First-principles data

4H-silicon carbide in P63mc, (Cl_C–O_i) defect complex, 4H polytype, charge 0, spin 1/2, on the quasi-cubic site of C, about Cs symmetry, nucleus: C with 4 Si at 1.85 to 1.89 Å, 1.85 Å from the atom with the most spin, mean of 2 alike by r2SCAN on HSE06 geometries (remark: in a test radical the isotropic part was over 25% off the all-electron value) → isotropic HFCC for ¹³C 62.8 MHz, dipolar ¹³C hyperfine coupling constant T (A∥ = a_iso + 2T) 1.91 MHz
diamond (carbon), Mg_C center, charge -1, spin 1/2, about C3v symmetry, nucleus: C with 3 C at 1.48 to 1.49 Å and 1 Mg at 1.88 Å, with the most spin by DD-PBE0 on HSE06 geometries → isotropic HFCC for ¹³C 68.3 MHz, dipolar ¹³C hyperfine coupling constant T (A∥ = a_iso + 2T) 61.4 MHz, site spin magnetisation (Voronoi-cell integration) 0.493 electrons